Simulation summary

Zr8C3N5 (C2/m) (C2/m order with 29% unlike pairs) was studied in PBEsol, where its theoretical density equals 7.135 g/cm3, its mean distance to the closest neighbouring atom equals 2.280 Å, its cell length a equals 10.79 Å, its lattice parameter b equals 3.250 Å, its c equals 11.26 Å and its conventional unit cell angle β equals 99.89 deg.
rhombohedral Ba1 Hf1 Se2 (R3m) was studied in PBEsol, where its theoretical density equals 5.818 g/cm3, its mean distance to the closest neighbouring atom equals 2.674 Å, its cell length a equals 4.437 Å, its c equals 23.80 Å and its d_avg (Se site to first-shell neighbours) equals 2.577 Å.
Within PBEsol, trigonal Al6 N5 P1 (P31m) is found to have a theoretical density of 3.103 g/cm3, a mean distance to the closest neighbouring atom of 1.931 Å, a cell length a of 5.605 Å, a c of 5.170 Å and a d_avg (Al site to first-shell neighbours) of 1.939 Å.
Within PBE, trigonal Cd2 Co3 Mg1 O6 (P3m1) is found to have a theoretical density of 5.360 g/cm3, a mean distance to the closest neighbouring atom of 2.003 Å, a cell length a of 3.347 Å, a c of 16.67 Å and an average distance from the Co site to its 4 nearest neighbors of 1.998 Å.
Within PBEsol, wurtzite gallium antimonide (P6_3mc) (relaxed from Cmc2_1) is found to have a theoretical density of 5.574 g/cm3, a mean distance to the closest neighbouring atom of 2.643 Å, a cell length a of 4.308 Å, a c of 7.098 Å and a shortest distance between gallium and a neighbouring atom of 2.643 Å. Experiment gives GaSb (zincblende, F-43m) a density of 5610 kg/m³ (298 K).
Within PBEsol, monoclinic Hf1 N4 Si2 (Pm) is found to have a theoretical density of 5.650 g/cm3, a mean distance to the closest neighbouring atom of 1.777 Å, a cell length a of 7.803 Å, a lattice parameter b of 3.057 Å, a c of 7.895 Å and a conventional unit cell angle β of 114.9 deg.
Within PBE, Ga8Sb7As (F-43m) is found to have a theoretical density of 5.284 g/cm3, a mean distance to the closest neighbouring atom of 2.635 Å, a cell length a of 12.31 Å and an average distance from the Sb site to its 4 nearest neighbors of 2.680 Å.
Within PBE, tetragonal Al2 Bi1 O6 Y1 (I-42m) is found to have a theoretical density of 6.950 g/cm3, a mean distance to the closest neighbouring atom of 2.009 Å, a cell length a of 5.304 Å, a c of 7.608 Å and an average distance from the Bi site to its 4 nearest neighbors of 2.447 Å.
tetragonal Ge1 S2 Sn1 (P4mm) was studied in rev-vdW-DF2, where its theoretical density equals 4.570 g/cm3, its mean distance to the closest neighbouring atom equals 2.615 Å, its cell length a equals 4.750 Å and its average distance from the S site to its 4 nearest neighbors equals 2.653 Å.
orthorhombic indium(III) oxide (In2O3) (Pnma) was studied in PBEsol, where its theoretical density equals 7.768 g/cm3, its mean distance to the closest neighbouring atom equals 2.138 Å, its cell length a equals 5.717 Å, its lattice parameter b equals 3.169 Å, its c equals 13.11 Å and its shortest distance between indium and a neighbouring atom equals 2.095 Å. Experiment gives In2O3 (D5_3, Ia-3) a density of 7.179 g/cm³.
tetragonal Mg1 O4 Sn3 (P4/mmm) was studied in PBE, where its theoretical density equals 5.218 g/cm3, its mean distance to the closest neighbouring atom equals 2.219 Å, its cell length a equals 3.352 Å, its c equals 12.59 Å and its average distance from the Mg site to its 6 nearest neighbors equals 2.230 Å.
hexagonal cobalt(II) selenide (CoSe) (P6_3/mmc) was studied in PBEsol, where its theoretical density equals 8.181 g/cm3, its mean distance to the closest neighbouring atom equals 2.418 Å, its cell length a equals 3.555 Å, its c equals 5.115 Å and its average distance from the Co site to its 6 nearest neighbors equals 2.418 Å. Experiment gives it a density of 7.65 g/cm³ (288 to 298 K) and a = 3.613, c = 5.3 Å (B8_1).